r2SCAN + a Boltzmann size-effect model run on C14 ReBe2, (11-20)-oriented single crystal, current direction [0001], completely diffuse boundary scattering at the surfaces (remark: not checked against measurements; its bulk resistivity comes from a calculation that missed its lab check) finished: ρ(295 K) of a square wire, w = h = 5 nm = 22.9 μΩ-cm, ρ(295 K) of a square wire, w = h = 10 nm = 17.1 μΩ-cm, ρ(295 K) of a square wire, w = h = 20 nm = 14.2 μΩ-cm
r2SCAN with spin–orbit coupling + a Boltzmann size-effect model run on Pd2Be (I4/mmm), averaged over orientations, single crystal with fully diffuse surfaces (remark: not checked against measurements; its bulk resistivity comes from a calculation that missed its lab check) finished: ρ(295 K) of a square wire, w = h = 5 nm = 21.5 μΩ-cm, ρ(295 K) of a square wire, w = h = 10 nm = 12.7 μΩ-cm, ρ(295 K) of a square wire, w = h = 20 nm = 8.15 μΩ-cm, ρ(295 K) of a square wire, w = h = 50 nm = 5.35 μΩ-cm
r2SCAN + a Boltzmann size-effect model run on NiAs-type RhTe, (11-20)-oriented single crystal, current direction [0001], completely diffuse boundary scattering at the surfaces (remark: not checked against measurements; its bulk resistivity comes from a calculation that missed its lab check) finished: ρ(295 K) of a square wire, w = h = 5 nm = 37.4 μΩ-cm, ρ(295 K) of a square wire, w = h = 10 nm = 28.5 μΩ-cm, ρ(295 K) of a square wire, w = h = 20 nm = 24.1 μΩ-cm
r2SCAN + a Boltzmann size-effect model run on Pt2Si (I4/mmm), (111) top surface, current along [1-10], single crystal with fully diffuse surfaces (remark: not checked against measurements; its bulk resistivity comes from a calculation that missed its lab check) finished: ρ(295 K) of a square wire, w = h = 5 nm = 48.7 μΩ-cm, ρ(295 K) of a square wire, w = h = 10 nm = 26.6 μΩ-cm, ρ(295 K) of a square wire, w = h = 20 nm = 15.4 μΩ-cm
r2SCAN with spin–orbit coupling + a Boltzmann size-effect model run on B2 MgAg (Pm-3m, cubic), single-crystalline, specularity parameter p = 0, average over crystal orientations (remark: not checked against measurements; its bulk resistivity comes from a calculation that missed its lab check) finished: ρ(295 K) of a square wire, w = h = 5 nm = 22.1 μΩ-cm, ρ(295 K) of a square wire, w = h = 10 nm = 12.9 μΩ-cm, ρ(295 K) of a square wire, w = h = 20 nm = 8.27 μΩ-cm, ρ(295 K) of a square wire, w = h = 50 nm = 5.45 μΩ-cm
r2SCAN + a Boltzmann size-effect model run on Mg2Cu (Fddd, orthorhombic), top-surface normal (111), J in the surface plane, J ⊥ [1-10], single crystal, p = 0, cell setting a < b < c (remark: not checked against measurements; its bulk resistivity comes from a calculation that missed its lab check) finished: ρ(295 K) of a square wire, w = h = 5 nm = 45.7 μΩ-cm, ρ(295 K) of a square wire, w = h = 10 nm = 26.5 μΩ-cm, ρ(295 K) of a square wire, w = h = 20 nm = 16.7 μΩ-cm